First-principles data

r2SCAN meta-GGA gives a dilute Cu solute in PaB2 (P6/mmm) a heat of solution of Cu of 1.67 eV, a heat of solution of Cu at saturation of 1.76 eV, a change of volume by one atom of Cu of 9.1 Å³ and an excess of the heat at saturation over that from the element of 0.08 eV.